r²SCAN + SOC + Boltzmann transport with a constant mean free path run on Ba3Ge5 (No. 63), r²SCAN meta-GGA geometry, axes labelled c, a, b from longest to shortest (remark: not checked against measurements) finished: [ρ(B) − ρ(0)]/ρ(0) (orbital, B ⊥ J, mean of three axes, Bλ = 100 T nm) = 3.0 %, [ρ(B) − ρ(0)]/ρ(0) (orbital, B ⊥ J, mean of three axes, Bλ = 1000 T nm) = 69 %, orbital Δρ∥/ρ0 averaged over three axes at Bℓ = 100 T·nm = 1.1 %, orbital Δρ∥/ρ0 averaged over three axes at Bℓ = 1000 T·nm = 21 %
a collision-limit estimate on PBE0-D3(BJ) run on gas-phase reaction Hf(NEtMe)(OMe)3 → Hf(OMe)3 + NEtMe (remark: not checked against measurements) finished: maximum possible log10 k∞ at 200 °C, k∞ in s⁻¹ = -18.4, maximum possible log10 k∞ at 300 °C, k∞ in s⁻¹ = -11.5, maximum possible log10 k∞ at 400 °C, k∞ in s⁻¹ = -6.6
RPBE run on single platinum atom on the TiN(111) surface capped by a full NH monolayer at the lattice sites of the next nitrogen layer, not reacted with the substrate (remark: the same calculation in r2SCAN+rVV10 missed its lab check; rests on an intact structure that is metastable against reacting with the surface; an idealized termination) finished: adatom binding energy Eb, free-atom reference (positive = bound) = 1.44 eV
ωB97M-V//PBE0-D3(BJ) run on the gas-phase reaction AlCl2F → AlClF + Cl (remark: not checked against measurements) finished: molar reaction enthalpy at 298 K = 490.0 kJ mol⁻¹
PBEsol run on MnP-type NiSi (No. 62), copper-on-nickel substitution (Cu_Ni) (remark: not checked against measurements) finished: P_min, lowest principal value of the elastic dipole tensor Pij (P > 0 for expansion) = 1.6 eV, P2, elastic dipole tensor eigenvalue with P1 ≤ P2 ≤ P3 (positive for expansion) = 3.1 eV, highest principal component of the elastic dipole tensor, P_max (positive for expansion of the host) = 3.5 eV
ωB97M-V//ωB97X-D3(BJ) run on gas-phase dissociation TaCl4(OCH2CF3)⁺ (rearranged) → TaCl4 + OCH2CF3⁺ (rearranged) (remark: not checked against measurements) finished: dissociation energy at 0 K = 1.78 eV
HSE06 (partly with r²SCAN force constants) + T-matrix and Boltzmann transport run on cubic AlP, arsenic-on-aluminum substitution (As_Al), neutral charge state, defect density 1×10²⁰ cm⁻³ (remark: the same calculation in r2SCAN missed its lab check; from a small supercell, whose images affect the defect strongly) finished: average mass-only phonon-defect scattering rate at 1 THz = 0.12 ns⁻¹, average mass-only phonon-defect scattering rate at 1.5 THz = 0.79 ns⁻¹, average mass-only phonon-defect scattering rate at 2 THz = 3.8 ns⁻¹, average mass-only phonon-defect scattering rate at 3 THz = 84 ns⁻¹, average mass-only phonon-defect scattering rate at 4 THz = 69 ns⁻¹, average mass-only phonon-defect scattering rate at 6 THz = 39 ns⁻¹
rev-vdW-DF2 run on substitutional Al impurity at a lattice site 3.7 Å beneath the (110) surface of Cu (remark: this method missed its lab check on pure metals) finished: Al-for-Cu substitution energy vs. solid aluminum and copper = -0.67 eV
HSE06-D3(BJ)//r²SCAN+rVV10 run on Si0.5Ge0.5(100)-(2×1) with one Cl per dimer atom, etch step (*Ge)(*GeCl)(*Si)SiCl + HCl(g) → (*Ge)(*Si)SiCl2 + *GeHCl (HCl breaking the Si-Ge dimer bond), A = 1.22 nm² per surface cell (remark: r2SCAN+rVV10 missed its lab check on barriers; one random arrangement of the alloy) finished: intrinsic activation energy (relative to the adsorbed reactant) = 1.75 eV, ΔETS (relative to the separated reactants) = 1.57 eV, reverse activation barrier, Ea,rev = 1.70 eV, largest cumulative energy rise between any state and a later one on the reaction pathway = 1.75 eV
HSE06 on r²SCAN geometries run on InGaZnO4 in the amorphous state, O atom (bonded to 1 In, 1 Ga and 1 Zn; 3.53 Å from the defect) at an O vacancy (charge 0; the missing O was bonded to 1 In, 2 Ga and 1 Zn; nearest metals In at 1.6 Å, Zn at 2.0 Å, Ga at 2.3 Å, Ga at 2.5 Å and Ga at 2.8 Å) (remark: such values missed their lab check; a learned potential made the glass) finished: ¹⁷O quadrupole coupling C_Q (eQV_zz/h) = 5.84 MHz
HSE06 at r²SCAN's lattice run on diamond cubic Si, germanium–silicon complex (Ge_Si–Si_i), charge state 0, Cs symmetry finished: d_min(Si–Si) at the defect (cell of 64 lattice sites, single k-point) = 2.305 angstrom
ωB97M-V/SMD//B3LYP-D4 run on F⁻-induced Si–N bond scission in Si(OH)3-NH2 (a cluster representing silicon nitride) in water, no further explicit waters, etchant at 1 mol/L, associative path (remark: this method missed its lab check; with so few waters the separated reactants lie too high, so the etchant seems too reactive) finished: free energy of the pre-reaction complex with respect to the isolated reactants at 25 °C = -31.3 kJ mol⁻¹, ΔG‡(TS1) vs. separated reactants (Si–F formation, 25 °C) = 22.0 kJ mol⁻¹, free energy ΔG of the reaction intermediate referenced to infinitely separated reactants (adduct, 25 °C) = -22.4 kJ mol⁻¹, ΔG of the product complex vs. separated reactants (25 °C) = -71.4 kJ mol⁻¹